Simulation summary

Crystal	Space group	Case	Theory	Remark	Result
copper aluminum diselenide	P4₂/m, #84	-	DFT (r2SCAN)	-	stiffness matrix element C13 4.51 GPa; stiffness matrix element C33 53.82 GPa; stiffness matrix element C44 3.48 GPa; ν_VRH 0.278; polycrystalline longitudinal elastic wave velocity vl 2.400 km s⁻¹; vt (polycrystal) 1.330 km s⁻¹
Hf2C	P-3m1	-	DFT (r2SCAN)	-	stiffness matrix element C13 55.87 GPa; stiffness matrix element C33 291.2 GPa; stiffness matrix element C44 26.28 GPa; ν_VRH 0.311; polycrystalline longitudinal elastic wave velocity vl 4.333 km s⁻¹; vt (polycrystal) 2.269 km s⁻¹
Co₂VSi₂	I4/mmm, #139	keeping the Co₂ZrSi₂ lattice	hybrid DFT (HSE06)	-	stiffness matrix element C13 118.2 GPa; stiffness matrix element C33 240.7 GPa; stiffness matrix element C44 58.12 GPa; maximum local spin moment 2.176 μ_B; ν_VRH 0.298; polycrystalline longitudinal elastic wave velocity vl 6.163 km s⁻¹
SnGeSi₄N₈	I4̄, #82	-	BEEF-vdW	-	stiffness matrix element C13 167.1 GPa; stiffness matrix element C33 276.3 GPa; stiffness matrix element C44 160.3 GPa; ν_VRH 0.270; HV (empirical estimate) 17.45 GPa; polycrystalline longitudinal elastic wave velocity vl 9.003 km s⁻¹
Ga₂Al₄AsP₅	P3m1, #156	-	DFT (r2SCAN)	-	stiffness matrix element C13 42.12 GPa; stiffness matrix element C33 178.1 GPa; stiffness matrix element C44 46.07 GPa; ν_VRH 0.250; HV (empirical estimate) 7.874 GPa; polycrystalline longitudinal elastic wave velocity vl 7.022 km s⁻¹
Mn₃Fe₂Ni	P3m1, #156	-	DFT-PBEsol	-	stiffness matrix element C13 107.4 GPa; stiffness matrix element C33 504.4 GPa; stiffness matrix element C44 123.5 GPa; maximum local spin moment 1.131 μ_B; ν_VRH 0.257; polycrystalline longitudinal elastic wave velocity vl 7.048 km s⁻¹
Cr₂Ru	P3̄m1, #164	-	DFT (r2SCAN)	doubtful	stiffness matrix element C13 76.29 GPa; stiffness matrix element C33 344.8 GPa; stiffness matrix element C44 59.53 GPa; maximum local spin moment 2.704 μ_B; ν_VRH 0.326; polycrystalline longitudinal elastic wave velocity vl 5.346 km s⁻¹
HfNF	R3̄m, #166	-	DFT-PBEsol	-	stiffness matrix element C13 135.9 GPa; stiffness matrix element C33 230.4 GPa; stiffness matrix element C44 99.04 GPa; ν_VRH 0.344; polycrystalline longitudinal elastic wave velocity vl 5.222 km s⁻¹; vt (polycrystal) 2.545 km s⁻¹
Al₄P₂AsSb	P3m1, #156	-	DFT-PBEsol	-	stiffness matrix element C13 37.37 GPa; stiffness matrix element C33 147.7 GPa; stiffness matrix element C44 29.10 GPa; ν_VRH 0.281; HV (empirical estimate) 5.570 GPa; polycrystalline longitudinal elastic wave velocity vl 6.064 km s⁻¹
CdHg₂ZnS₄	P3m1, #156	-	AM05	-	stiffness matrix element C13 46.41 GPa; stiffness matrix element C33 108.7 GPa; stiffness matrix element C44 15.10 GPa; ν_VRH 0.373; polycrystalline longitudinal elastic wave velocity vl 3.724 km s⁻¹; vt (polycrystal) 1.675 km s⁻¹
MgCdHg₂Te₄	R3m, #160	-	DFT (r2SCAN)	-	stiffness matrix element C13 26.10 GPa; stiffness matrix element C33 64.75 GPa; stiffness matrix element C44 11.98 GPa; ν_VRH 0.343; polycrystalline longitudinal elastic wave velocity vl 3.057 km s⁻¹; vt (polycrystal) 1.494 km s⁻¹
CdGeCl₆	R3̄, #148	-	optB88-vdW	-	stiffness matrix element C13 25.66 GPa; stiffness matrix element C33 66.83 GPa; stiffness matrix element C44 17.08 GPa; ν_VRH 0.307; polycrystalline longitudinal elastic wave velocity vl 4.061 km s⁻¹; vt (polycrystal) 2.144 km s⁻¹
MgCd₂HgTe₄	P3m1, #156	-	DFT-PBEsol	-	stiffness matrix element C13 26.95 GPa; stiffness matrix element C33 66.56 GPa; stiffness matrix element C44 10.82 GPa; ν_VRH 0.354; polycrystalline longitudinal elastic wave velocity vl 3.130 km s⁻¹; vt (polycrystal) 1.486 km s⁻¹
LiLaSe₂	R3̄m, #166	-	AM05	-	stiffness matrix element C13 23.06 GPa; stiffness matrix element C33 51.83 GPa; stiffness matrix element C44 20.98 GPa; ν_VRH 0.251; polycrystalline longitudinal elastic wave velocity vl 3.781 km s⁻¹; vt (polycrystal) 2.182 km s⁻¹
CrTiSiC₃	P3m1, #156	-	DFT-PBEsol	-	stiffness matrix element C13 115.4 GPa; stiffness matrix element C33 341.3 GPa; stiffness matrix element C44 5.42 GPa; maximum local spin moment 1.378 μ_B; ν_VRH 0.411
Ga2TeSe	P63mc	-	rev-vdW-DF2	-	stiffness matrix element C13 10.17 GPa; stiffness matrix element C33 33.49 GPa; stiffness matrix element C44 8.35 GPa; ν_VRH 0.250
Nb₂WAl	P4/mmm, #123	-	DFT (r2SCAN)	-	stiffness matrix element C13 144.1 GPa; stiffness matrix element C33 273.4 GPa; stiffness matrix element C44 95.38 GPa; ν_VRH 0.315; polycrystalline longitudinal elastic wave velocity vl 5.527 km s⁻¹; vt (polycrystal) 2.870 km s⁻¹
wurtzite magnesium telluride	P6₃mc, #186	-	DFT (r2SCAN)	-	stiffness matrix element C13 25.41 GPa; stiffness matrix element C33 62.63 GPa; stiffness matrix element C44 11.78 GPa; ν_VRH 0.341; polycrystalline longitudinal elastic wave velocity vl 3.863 km s⁻¹; vt (polycrystal) 1.898 km s⁻¹
Fe₂PtPdNi₂	P4/mmm, #123	-	hybrid DFT (HSE06)	doubtful: it relaxed to a cell whose proportions differ from the given one's by over 8%	stiffness matrix element C13 163.6 GPa; stiffness matrix element C33 210.3 GPa; stiffness matrix element C44 92.06 GPa; maximum local spin moment 3.534 μ_B; ν_VRH 0.344; polycrystalline longitudinal elastic wave velocity vl 4.835 km s⁻¹
Co₃Al₃Si	R3̄m, #166	-	DFT-PBEsol	-	stiffness matrix element C13 88.34 GPa; stiffness matrix element C33 320.9 GPa; stiffness matrix element C44 84.17 GPa; maximum local spin moment 0.251 μ_B; ν_VRH 0.267; polycrystalline longitudinal elastic wave velocity vl 7.386 km s⁻¹
AgTlO₂	R3̄m, #166	-	DFT-PBEsol	-	stiffness matrix element C13 85.78 GPa; stiffness matrix element C33 260.6 GPa; stiffness matrix element C44 7.05 GPa; ν_VRH 0.411
ScGa₂AlN₄	I4̄, #82	-	DFT-PBEsol	-	stiffness matrix element C13 150.3 GPa; stiffness matrix element C33 232.6 GPa; stiffness matrix element C44 108.3 GPa; ν_VRH 0.316; polycrystalline longitudinal elastic wave velocity vl 7.676 km s⁻¹; vt (polycrystal) 3.979 km s⁻¹
HfIr	P4/mmm, #123	-	DFT (r2SCAN)	-	stiffness matrix element C13 187.7 GPa; stiffness matrix element C33 348.4 GPa; stiffness matrix element C44 73.05 GPa; ν_VRH 0.355; polycrystalline longitudinal elastic wave velocity vl 4.232 km s⁻¹; vt (polycrystal) 2.007 km s⁻¹
BaPb₃O₄	P6̄2c, #190	-	DFT-PBEsol	-	stiffness matrix element C13 16.18 GPa; stiffness matrix element C33 102.8 GPa; stiffness matrix element C44 24.73 GPa; ν_VRH 0.284; polycrystalline longitudinal elastic wave velocity vl 2.560 km s⁻¹; vt (polycrystal) 1.405 km s⁻¹
MgS	R3m	-	DFT-PBEsol	-	stiffness matrix element C13 41.89 GPa; stiffness matrix element C33 84.30 GPa; stiffness matrix element C44 16.83 GPa; ν_VRH 0.359; polycrystalline longitudinal elastic wave velocity vl 6.275 km s⁻¹; vt (polycrystal) 2.946 km s⁻¹
zinc titanium nitride	P3m1, #156	-	DFT-PBEsol	-	stiffness matrix element C13 116.0 GPa; stiffness matrix element C33 426.5 GPa; stiffness matrix element C44 46.36 GPa; ν_VRH 0.376; polycrystalline longitudinal elastic wave velocity vl 7.203 km s⁻¹; vt (polycrystal) 3.211 km s⁻¹
Hf2MoPt	P4/mmm	-	DFT-PBEsol	-	stiffness matrix element C13 126.8 GPa; stiffness matrix element C33 304.8 GPa; stiffness matrix element C44 67.03 GPa; ν_VRH 0.332; polycrystalline longitudinal elastic wave velocity vl 4.313 km s⁻¹; vt (polycrystal) 2.163 km s⁻¹
Cd3Zn3SSe5	P3m1	-	DFT-PBEsol	-	stiffness matrix element C13 40.11 GPa; stiffness matrix element C33 109.5 GPa; stiffness matrix element C44 16.43 GPa; ν_VRH 0.348; polycrystalline longitudinal elastic wave velocity vl 3.943 km s⁻¹; vt (polycrystal) 1.905 km s⁻¹
SnSb₂O₆	P3̄1m, #162	-	DFT-PBEsol	-	stiffness matrix element C13 61.50 GPa; stiffness matrix element C33 99.11 GPa; stiffness matrix element C44 36.42 GPa; ν_VRH 0.313; polycrystalline longitudinal elastic wave velocity vl 5.211 km s⁻¹; vt (polycrystal) 2.720 km s⁻¹
NiAs-type PtSb	P63/mmc	-	DFT (r2SCAN)	-	stiffness matrix element C13 99.25 GPa; stiffness matrix element C33 247.0 GPa; stiffness matrix element C44 25.57 GPa; ν_VRH 0.387; polycrystalline longitudinal elastic wave velocity vl 3.810 km s⁻¹; vt (polycrystal) 1.636 km s⁻¹
Cs₂Ba₂PAs	P4mm, #99	-	DFT-PBEsol	-	stiffness matrix element C13 11.86 GPa; stiffness matrix element C33 30.48 GPa; stiffness matrix element C44 1.97 GPa; ν_VRH 0.350
CrFeCo₄Al₂	R3̄m, #166	-	DFT-PBEsol	-	stiffness matrix element C13 111.4 GPa; stiffness matrix element C33 431.2 GPa; stiffness matrix element C44 91.94 GPa; maximum local spin moment 2.725 μ_B; ν_VRH 0.288; polycrystalline longitudinal elastic wave velocity vl 6.983 km s⁻¹